Simulation summary

amorphous SiO$_{2}$ with a surface OH density of 4.1 nm⁻², band of the antisymmetric deformation of CH3 bonded to C (mixed with the scissor of CH2 bonded to C and N; 4 modes per cell) at the reacting site after the step O-H* + O-Hf(NEtMe)3* → (O)2Hf(NEtMe)2* + HNEtMe (earlier: Hf(NEtMe)4 binds at O-H and loses NEtMe as HNEtMe), in-plane cell area of 1.5 nm² | r²SCAN+rVV10 (remark: such values missed their lab check in r2SCAN+rVV10; one small patch, and a learned potential made the glass; the product may have lower forms) | harmonic vibrational frequency (intensity-weighted average) 1485 cm^-1 | harmonic freq. (deuterated, H → D) 1076 cm^-1
fluorinated (-111)-oriented slab of monoclinic ZrO$_{2}$ with 18.0 × 10¹⁴ fluorine atoms per cm², ligand transfer F* + Hhfac → hfac* + HF, which hands hfac to a top Zr atom (originally bonded to 5 F and 3 O), surface area of 1.33 nm² per cell | ωB97M-V//r²SCAN+rVV10 (remark: not checked against measurements; includes a rearrangement after desorption; the starting site has a lower form; the surface is metastable, as it has a lower form) | product desorption energy -0.53 eV
bare Ru(0001) surface, reaction Hf(OtBu)4 → C16H35HfO4* + H* (by C-H scission; Hf(OtBu)4 = tetrakis(tert-butoxo)hafnium) at a full inhibitor layer of butanal (bound by butanal → C4H7O* + ½ H2; 3.8 per nm²), in-plane cell area 1.57 nm², pressure of the gas 10 Pa | transition-state theory on r²SCAN+rVV10 (remark: not checked against measurements; assumes that the H is carried off; the inhibitors move aside, over an unknown barrier; with estimated vibrations) | log10 of the net rate per site in s⁻¹ at 150 °C, ignoring competing reactions -13.0 | log10 of the net rate per site in s⁻¹ at 250 °C, ignoring competing reactions -11.6 | log10 of the net rate per site in s⁻¹ at 350 °C, ignoring competing reactions -10.6
bare W(110), C atom (in C8H22MoN4; bonded to 2 H and N, and to 3 W of the surface; one of 2 alike) of reacted Mo(NMe2)4 (split into C8H22MoN4 (on W) and 2 × H (on W)), coverage 0.88 per nm² | r²SCAN+rVV10 (remark: other products may be lower) | min. C-H bond distance 1.11 Å | length of the longest carbon–hydrogen bond 1.13 Å | bond length d(C-N) 1.44 Å | closest C–W contact distance to the surface 2.31 Å | longest adsorbate–surface C–W bond 2.48 Å | height relative to the topmost heavy atom of the surface before adsorption 1.8 Å
Pca2₁ Hf$_{0.5}$Zr$_{0.5}$O$_{2}$ with Mg on 3.12% and W on 3.12% of the cation sites, stress-free, one Hf$_{15}$Zr$_{15}$MgWO$_{64}$ SQS, monodomain, 1 = long axis, 3 = polarization direction with fluorite as the nonpolar reference | DFT (LDA) (remark: not checked against measurements) | piezoelectric coefficient d$_{33}$ -3.0 pm/V | piezoelectric coefficient d$_{31}$ -2.0 pm/V | piezoelectric coefficient d$_{32}$ -2.1 pm/V | piezoelectric coefficient d$_{15}$ -2.3 pm/V | piezoelectric coefficient d$_{24}$ 8.3 pm/V | d33,f (clamped film, along c) -4.32 pm/V
IrO$_{2}$ (P4$_{2}$/mnm, tetragonal), hydrogen interstitial, most favorable position, H 1-fold coordinated by O | DFT-r2SCAN | minimum H-O distance 0.99 Å | shortest distance from H to any O site of the undistorted host lattice 1.27 Å
2H-WSe2 (P63/mmc) with Nb on 12.5% of the W sites (2.0×10²¹ cm⁻³), bulk layered crystal, periodic array of neutral dopants, at the undoped r2SCAN+rVV10 lattice, no spin-orbit coupling | LAK on r²SCAN+rVV10 geometries (remark: the same calculation in HSE06 missed its lab check) | optical effective mass of the undoped host at the same hole concentration in the rigid-band approximation 0.881 mₑ | unscreened plasma frequency ħω_p (rigid-band model of the undoped host, same hole density) 1.78 eV
carbon at the coincidence-lattice interface between Cu(111) and the N-terminated (000-1) face of wurtzite-structure AlN, areal solute density 1/0.72 nm⁻², commensurate 13:9 surface cells, θ = 13.9°, ε(AlN) = -2.2%, -2.2% | RPBE (remark: not checked against measurements; an idealized interface, with no sites tried inside the AlN) | E$_{seg}$ at the most stable segregation site, relative to an interstitial site in bulk Cu (negative if bound) -0.51 eV
formation of the Cl⁺ fragment ion from gaseous Hf(GeH$_{3}$)Cl$_{3}$⁺ by neutral loss of Hf(GeH$_{3}$)Cl$_{2}$ | ωB97M-V//ωB97X-D3(BJ) (remark: not checked against measurements) | 0 K dissociation energy 9.42 eV
a-Al$_{2}$O$_{3}$ (7.2 OH/nm²), reaction O-H* + MoCl5 → O-MoCl4* + HCl at a full inhibitor layer of 1-octanethiol (bound by OctSH + OH* → C8H17S* + H2O; 4.5 per nm²), A = 1.11 nm² per cell | r²SCAN+rVV10 (remark: not checked against measurements; a higher saddle may lie on the way; from a constrained structure, not a true saddle; one patch of a glass that a learned potential made; the slab has a lower form) | TS energy relative to separated reactants 2.08 eV | activation energy E$_{a}$ referenced to the adsorbed state 2.60 eV | TS energy on the inhibited surface relative to that on the uninhibited surface, each at its best site 3.39 eV
the gas-phase dissociative ionization e⁻ + GeMe2Br2 → GeMeBr2 + CH3⁺ + 2 e⁻ | CCSD(T)//ωB97X-D3(BJ) (remark: not checked against measurements) | thermochemical threshold E$_{th}$(0 K) 13.16 eV
Si dangling bond (backed by three N) near the interface of SiO2 on Si3N4, 2.0 Å into the amorphous Si3N4 from interface 1, total charge 0, reaction: Si-H → bare Si + H on a nearby anion | RPBE + transition-state theory with a kT/h prefactor (remark: one path at one site in one model; the products have a lower arrangement; not checked against measurements) | zero-point-corrected log10 of the reverse reaction rate in s⁻¹ at 125 °C -1.8 | zero-point-corrected log10 of the reverse reaction rate in s⁻¹ at 400 °C 4.5
C dangling bond back-bonded to three Si atoms near the interface of SiO$_{2}$ on the polar (0001) and (000-1) faces of 4H-SiC, 0.8 Å into the 4H-SiC from interface 2, the C face, (000-1), of 4H-SiC against SiO2, total charge 0, reaction: C-H + H′2 → C-H′ + HH′ | RPBE + transition-state theory with a kT/h prefactor (remark: one path at one site in one model; the same calculation in HSE06 missed its lab check) | order of magnitude, log10(k/s⁻¹), of the forward rate with zero-point vibrational energy correction at 125 °C -33.3 | order of magnitude, log10(k/s⁻¹), of the forward rate with zero-point vibrational energy correction at 400 °C -14.2 | zero-point-corrected log10 of the reverse reaction rate in s⁻¹ at 125 °C -30.8 | zero-point-corrected log10 of the reverse reaction rate in s⁻¹ at 400 °C -12.7
Al (Fm-3m, cubic), unsupported nanowire of diameter 0.45 nm with its axis along [111], made, 7 atoms per unit cell, T = 300 K, transport along the wire axis | RPBE on rescaled r²SCAN geometries (remark: not checked against measurements) | G$_{ball}$ 2.00 G₀ | G$_{ballistic}$/A 0.929 ×10¹⁵ S/m² | ballistic conductance per area normalized to the bulk value 0.637 | electrical conductivity normalized to the bulk value for the same constant relaxation time 0.550
gas-phase reaction Ru(CH2CHCH2)2(cod) → Ru(CH2CHCH2)2 + cod, cod: 1,5-cyclooctadiene | a collision-limit estimate on r²SCAN-D4//PBE0-D3(BJ) with Lindemann falloff (remark: not checked against measurements; a ground state's spin is unsure) | common logarithm of an upper bound to k in s⁻¹ at 300 °C, N$_{2}$ bath gas at 100 Pa -0.1
a free-standing (101) film of 5 cation layers cut from non-polar orthorhombic (Pbcn) HfO2, indexed on a 4.9 × 5.7 × 5.2 Å cell, bare | r²SCAN+rVV10 (remark: not checked against measurements) | average cation Bader charge in cation layer 1 from the surface (averaged over both surfaces) 2.59 e | average cation Bader charge in cation layer 2 from the surface (averaged over both surfaces) 2.65 e | average cation Bader charge in cation layer 3 from the surface (averaged over both surfaces) 2.65 e